{"formula": "Au₂Cr", "sg": "Pnma", "xc": "MACE-MPA-0 (machine-learned potential)", "remark": "not the ground state; without LO-TO splitting", "top optical phonon [cm-1]": 203}
{"formula": "Ga₄FeMn₃Co₈", "sg": "Pm3̄m", "xc": "SevenNet-0 (machine-learned potential)", "remark": "without LO-TO splitting", "top optical phonon [cm-1]": 258}
{"formula": "WCo₂Si₂", "sg": "I4/mmm", "xc": "PET-OMat-S (machine-learned potential)", "remark": "without LO-TO splitting", "top optical phonon [cm-1]": 567}
{"formula": "barium tetragermanate (BaGe₄O₉)", "sg": "P321", "case": "(112̄0) plane strained biaxially by +1.6%", "xc": "r2SCAN meta-GGA", "remark": "without LO-TO splitting", "top optical phonon [cm-1]": 902}